DFT results

We ran PBEsol on PtGe4 (platinum germanide) (P4/nbm) (remark: without LO-TO splitting) and found that its highest zone-center phonon frequency is 203 cm-1.
When TaVP2 (tantalum vanadium phosphide) (Imm2) is calculated with MACE-MPA-0 (machine-learned potential) (remark: without LO-TO splitting), the highest zone-center phonon frequency is 382 cm-1.
We ran PBE on LiAg3Br4 (C2/m) (remark: without LO-TO splitting) and found that its highest zone-center phonon frequency is 187 cm-1.
We ran PBE on MnFePtGa intermetallic (F-43m) (remark: without LO-TO splitting) and found that its highest zone-center phonon frequency is 226 cm-1.
When VCrSe2 (vanadium chromium selenide) (P-3m1) is calculated with PBEsol (remark: not the ground state; without LO-TO splitting), the highest zone-center phonon frequency is 234 cm-1.
We ran PET-OMat-S+D3(BJ) (machine-learned potential) on In2GaAs2Sb (Cm) (remark: without LO-TO splitting) and found that its highest zone-center phonon frequency is 243 cm-1.
We ran MACE-MPA-0 (machine-learned potential) on Li2GaAlO4 (lithium gallium aluminum oxide) (C2/m) (remark: without LO-TO splitting) and found that its highest zone-center phonon frequency is 617 cm-1.
When CoAgCu3 (Imm2) is calculated with SevenNet-l3i5 (machine-learned potential) (remark: without LO-TO splitting), the highest zone-center phonon frequency is 243 cm-1.
When Ru3Cu intermetallic (P-6m2) is calculated with PET-OMAD-S (machine-learned potential) (remark: without LO-TO splitting), the highest zone-center phonon frequency is 282 cm-1.
When Cd2Zn3S4Se (R3m) is calculated with Stillinger-Weber (force field) (remark: without LO-TO splitting), the highest zone-center phonon frequency is 449 cm-1.
When Fe2Co3Ga (P4/mmm) is calculated with PET-OMat-S (machine-learned potential) (remark: without LO-TO splitting), the highest zone-center phonon frequency is 284 cm-1.
When W2MoSi6 (Fmmm) is calculated with SevenNet-0 (machine-learned potential) (remark: without LO-TO splitting), the highest zone-center phonon frequency is 352 cm-1.
We ran PBE+D3(BJ) on Pt2SSe2Te (P3m1) (remark: without LO-TO splitting) and found that its highest zone-center phonon frequency is 278 cm-1.
We ran PBE on Ga4AlSb5 (Imm2) (remark: without LO-TO splitting) and found that its highest zone-center phonon frequency is 306 cm-1.
When Ti3CrCN3 (Cm) is calculated with PET-OMat-S (machine-learned potential) (remark: without LO-TO splitting), the highest zone-center phonon frequency is 683 cm-1.
When ordered GeTe0.5Se0.5 (Pmc2_1) is calculated with rev-vdW-DF2 (remark: without LO-TO splitting), the highest zone-center phonon frequency is 203 cm-1.
We ran r2SCAN+rVV10 on a freestanding sheet of carbon (C) (R-3m) (2 layers) (remark: without LO-TO splitting) and found that its highest zone-center phonon frequency is 1603 cm-1.
When InGaSe2 (R3m) is calculated with PBE+D3(BJ) (remark: without LO-TO splitting), the highest zone-center phonon frequency is 264 cm-1.
When MgCd2PAs (P3m1) is calculated with PET-OMat-S (machine-learned potential) (remark: without LO-TO splitting), the highest zone-center phonon frequency is 203 cm-1.
We ran PBEsol on Li4Ag2PbBi intermetallic (R3m) (remark: without LO-TO splitting) and found that its highest zone-center phonon frequency is 315 cm-1.
When W3Mo2Si10 (Fmmm) is calculated with MACE-MPA-0 (machine-learned potential) (remark: without LO-TO splitting), the highest zone-center phonon frequency is 395 cm-1.
We ran PBE on Ti3Pt2NiGe3 (titanium platinum nickel germanide) (I-4m2) (remark: without LO-TO splitting) and found that its highest zone-center phonon frequency is 284 cm-1.
When Y2Sc3N5 (yttrium scandium nitride) (Immm) is calculated with PBEsol (remark: without LO-TO splitting), the highest zone-center phonon frequency is 625 cm-1.
We ran PET-OMat-S (machine-learned potential) on Hf2VC3 (C2/m) (remark: without LO-TO splitting) and found that its highest zone-center phonon frequency is 741 cm-1.
We ran PBE on PdNiBi2 intermetallic (P-3m1) (remark: without LO-TO splitting) and found that its highest zone-center phonon frequency is 185 cm-1.
When Mg2Cd2HgS5 (R3m) is calculated with PBEsol (remark: without LO-TO splitting), the highest zone-center phonon frequency is 367 cm-1.
We ran MACE-MPA-0 (machine-learned potential) on K6Cl5Br (P2/m) (remark: without LO-TO splitting) and found that its highest zone-center phonon frequency is 181 cm-1.
We ran PBE on CdMnTe2 (cadmium manganese telluride) (Pmn2_1) (remark: not the ground state; without LO-TO splitting) and found that its highest zone-center phonon frequency is 183 cm-1.
When InAlO3 (Cc) is calculated with PBE (remark: without LO-TO splitting), the highest zone-center phonon frequency is 778 cm-1.
When In2AlAs2Sb (Imm2) is calculated with PBEsol (remark: without LO-TO splitting), the highest zone-center phonon frequency is 327 cm-1.
When SnBiSbTe4 (R3m) is calculated with LDA (remark: without LO-TO splitting), the highest zone-center phonon frequency is 160 cm-1.
We ran PET-OMat-S (machine-learned potential) on CoMnP2 (cobalt manganese phosphide) (Pmn2_1) (remark: without LO-TO splitting) and found that its highest zone-center phonon frequency is 426 cm-1.